First-principles data

Crystal & Symmetry & System & Method & Result & observed \\
\hline
Sc3Te & Cmcm & (112) surface & DFT-PBEsol & surface energy σ 1.1 J/m2 & - \\
perovskite DyCrO3 & - & - & DFT-r2SCAN & ρ_calc 8.02 g/cc; energy relative to competing phases -69 meV per atom & density 7.85 g/cm³ \\